Task: estimate the r²SCAN result for AlCl₂LiTe (space group Pmn2₁, No. 31).
Answer: E_f -1.45 eV/atom

Q: What does r²SCAN give for AlLa₂Lu (space group Cmcm, No. 63)?
A: The E_f is -0.21 eV/atom.

Q: What does GGA-PBE give for AgPSr (space group P6₃/mmc, No. 194)?
A: The E_f is -0.78 eV/atom.

Q: What does r2SCAN+rVV10 give for Sc2SnC (space group P63/mmc)?
A: The E_f is -0.81 eV/atom.

Q: What does r2SCAN+rVV10 give for H₆K₂Ni (space group Fm3̄m, No. 225)?
A: The E_f is -0.29 eV/atom.

Q: What does r2SCAN+rVV10 give for Cu2ZrOI4 (space group Immm)?
A: The E_f is -1.04 eV/atom.

Q: What does r²SCAN give for CsF₆LuNa₂ (space group P2₁, No. 4)?
A: The E_f is -3.51 eV/atom.

Q: What does r²SCAN give for BaCu2O2 (space group C2/m)?
A: The E_f is -1.46 eV/atom.

Task: estimate the r²SCAN result for CdNaP (space group P4/nmm, No. 129).
Answer: E_f -0.42 eV/atom

Q: What does r2SCAN+rVV10 give for B₃LuO₆ (space group Ibam, No. 72)?
A: The E_f is -2.98 eV/atom.

Q: What does r²SCAN give for B₂O₆Zn₃ (space group Pnnm, No. 58)?
A: The E_f is -2.04 eV/atom.

Task: estimate the r2SCAN+rVV10 result for BF₂N₃Sr₄ (space group R3̄m, No. 166).
Answer: E_f -2.02 eV/atom